DFT (r2SCAN) run on Ir on W's site in amorphous W39Si23N38, mean over sites (remark: not checked against measurements; a learned potential made the glass; only 2 sites gave a value; sites were chosen for an easy hop of the host's atom) finished: attractive interaction energy with a neighbouring W vacancy (negative if repulsive) = -0.16 eV, excess activation energy of vacancy-mediated hopping over W's own (hop barrier difference less vacancy binding) = 0.14 eV
DFT (r2SCAN) run on Re at an W site in a-W39Si23N38, sample mean, one value per site (remark: not checked against measurements; a learned potential made the glass; sites were chosen for an easy hop of the host's atom) finished: attractive interaction energy with a neighbouring W vacancy (negative if repulsive) = 0.10 eV, hopping barrier to a neighbouring vacant W site = 1.32 eV, excess activation energy of vacancy-mediated hopping over W's own (hop barrier difference less vacancy binding) = -0.25 eV